formula	system	functional	remark	result
AbA-BcB-CaC-AcA stacked MoSe2 homostructure of 4 layers	sites labeled bottom to top, uppercase for anions and lowercase for cations	LDA	not checked against measurements	theoretical band gap E_g 0.84 eV
4-layer hexagonal (4H) form of AgNbO3	stress-free, space group Ama2	HSE06 on r2SCAN+rVV10 geometries	not checked against measurements; the 4H hexagonal cell's phonons weren't tested	theoretical band gap E_g 2.05 eV
perovskite SrHfO3 with 1 Mg for Hf and 1 O vacancy in 8 formula units	lowest arrangement found, stress-free, space group P1	HSE06 on r2SCAN+rVV10 geometries	not checked against measurements	theoretical band gap E_g 4.46 eV
polar orthorhombic (Pca21) HfO2 with Yb on 6.25% of the cation sites and compensating vacancies on 1.56% of the O sites	stress-free, one quasi-random Hf30Yb2O63 cell	HSE06	not checked against measurements; 4f levels left out	theoretical band gap E_g (counting any defect levels) 5.02 eV
wurtzite AlN with Ca on 12.5% of the cation sites and Ge on 12.5% of the cation sites	stress-free, one quasi-random Al36Ca6Ge6N48 cell, lowest unconstrained path found for polarization reversal in 48 formula units	HSE06 on r2SCAN+rVV10 geometries	-	theoretical band gap E_g (at the transition state) 3.38 eV
two-layer HfSe2 slab with parallel orientation and AbC-AbC stacking order	sites labeled bottom to top, uppercase for anions and lowercase for cations	rev-vdW-DF2 with spin-orbit coupling	not checked against measurements	theoretical band gap E_g 0.23 eV
TiO2:Te (rutile, 4 Te_Ti in 8 f.u.)	stress-free P1 structure, one SQS configuration	DD-PBE0 on r2SCAN+rVV10 geometries	not checked against measurements; functionals give different forms of the rutile cell	theoretical band gap E_g 3.32 eV
wurtzite-structure AlN containing 8.33 at.% zinc and 8.33 at.% hafnium relative to total cations	(0001) growth plane, 0% biaxial strain, disorder represented by a single quasi-random Al40Zn4Hf4N48 supercell	r2SCAN	the same calculation in HSE06 missed its lab check	theoretical band gap E_g (counting any defect levels) 2.94 eV
layered hexagonal (held flat) Al0.67Sc0.33N with Y on 8.33% of the cation sites	clamped to the wurtzite phase's (0001) plane at -1% biaxial strain, one quasi-random Al28Sc16Y4N48 cell	r2SCAN+rVV10	the same calculation in HSE06 missed its lab check	theoretical band gap E_g (counting any defect levels) 1.49 eV
perovskite (BaTiO3)_8 containing 1 substitutional Sn at Ti positions	sp. gr. R3m, zero applied stress	HSE06 on r2SCAN+rVV10 geometries	not checked against measurements	theoretical band gap E_g 4.01 eV
polar orthorhombic (Pca21) HfO2 with Y on 6.25% of the cation sites and compensating vacancies on 1.56% of the O sites, with the dopants filling adjacent cation planes in turn, normal to the polar phase's b axis	relaxed lattice, Hf30Y2O63 simulation cell	PBEsol	not checked against measurements	theoretical band gap E_g (counting any defect levels) 3.46 eV
polar orthorhombic (Pca21) HfO2 with Si on 6.25% of the cation sites, with the dopants filling adjacent cation planes in turn, normal to the polar phase's c axis	stress-free, Hf30Si2O64 cell	r2SCAN	not checked against measurements	theoretical band gap E_g (counting any defect levels) 4.91 eV
wurtzite GaN with Sc on 66.7% of the cation sites	stress-free, one quasi-random Sc32Ga16N48 cell	HSE06	this method missed its lab check	theoretical band gap E_g (counting any defect levels) 2.54 eV
antipolar o-ZrO2 (Pbca) with Ge substituted at 6.25% of the cation sites	in-plane lattice fixed to the polar phase's (001) plane at +1% biaxial strain, most stable orientation of this phase, one Zr30Ge2O64 special quasirandom structure	HSE06 on r2SCAN+rVV10 geometries	not checked against measurements	theoretical band gap E_g (counting any defect levels) 4.84 eV
Gd-substituted polar orthorhombic ZrO2 with Gd on 6.25% of cation sites and 1.56% of the O sites vacant to compensate it	(111) growth plane, -1% biaxial strain, disorder represented by a single quasi-random Zr30Gd2O63 supercell	r2SCAN+rVV10	not checked against measurements; 4f levels left out	theoretical band gap E_g (counting any defect levels) 3.97 eV
wurtzite Al0.83Sc0.17N doped with 8.33% Gd on the cation sites	zero pressure, one Al36Sc8Gd4N48 SQS	PBEsol	the same calculation in HSE06 missed its lab check; 4f levels left out	theoretical band gap E_g (counting any defect levels) 3.23 eV
monoclinic (P21/c) Hf0.5Zr0.5O2 with Sr on 3.12% of the cation sites and compensating vacancies on 1.56% of the O sites	clamped to the polar phase's (001) plane at +2% biaxial strain, in its own lowest orientation, one quasi-random Zr16Hf15SrO63 cell	LDA	not checked against measurements	theoretical band gap E_g (counting any defect levels) 3.70 eV
tetragonal ZrO2 in P42/nmc with Sn at 6.25% of the cation sites and uncompensated O vacancies at 3.12% of the O sites	zero pressure, one Zr30Sn2O62 SQS	HSE06	not checked against measurements	theoretical band gap E_g (counting any defect levels) 3.75 eV
Ca-substituted polar orthorhombic Hf0.5Zr0.5O2 with Ca on 3.12% of cation sites and 1.56% of the O sites vacant to compensate it	(001) thin film, in-plane biaxial strain -1%, one Zr16Hf15CaO63 quasirandom supercell, homogeneous ferroelectric switching along the polar/spacer layer-exchange path	HSE06 on r2SCAN+rVV10 geometries	-	theoretical band gap E_g (at the transition state) 5.44 eV
Ba-doped antipolar orthorhombic Pbca HfO2 with 3.12% Ba on the cation sites and 1.56% charge-compensating O vacancies on the O sites	in-plane lattice fixed to the polar phase's (111) plane at +3% biaxial strain, most stable orientation of this phase, one Hf31BaO63 special quasirandom structure	HSE06 on r2SCAN+rVV10 geometries	not checked against measurements	theoretical band gap E_g (counting any defect levels) 5.74 eV
antipolar o-ZrO2 (Pbca) with Sn substituted at 12.5% of the cation sites	zero pressure, one Zr28Sn4O64 SQS	r2SCAN+rVV10	not checked against measurements	theoretical band gap E_g (counting any defect levels) 4.19 eV
tetragonal (P42/nmc) Hf0.5Zr0.5O2 with Fe on 6.25% of the cation sites and compensating vacancies on 1.56% of the O sites	stress-free, one quasi-random Hf15Zr15Fe2O63 cell	HSE06	not checked against measurements; the tetragonal cell is distorted, and is tetragonal only on average	theoretical band gap E_g (counting any defect levels) 4.09 eV
layered hexagonal phase of Zn0.67Mg0.33O with a beryllium cation fraction of 8.33%, constrained to stay flat	zero pressure, one Zn28Mg16Be4O48 SQS	r2SCAN+rVV10	the same calculation in HSE06 missed its lab check	theoretical band gap E_g (counting any defect levels) 2.18 eV
TiO2:Hf (rutile, 1 Hf_Ti in 8 f.u.)	(101)-oriented film, in-plane lattice constants fixed to those of RuO2, space group P-1	PBEsol	not checked against measurements; for one orientation of the dopants	theoretical band gap E_g 1.97 eV